## Zr₆RuInSi (P-6, hexagonal)
WC results
remark: doubtful: it includes the strain energy of another functional's geometry
mixing enthalpy with respect to P-62m Zr₆RuSi₂ and P-62m Zr₆RuIn₂: -9.369 meV atom⁻¹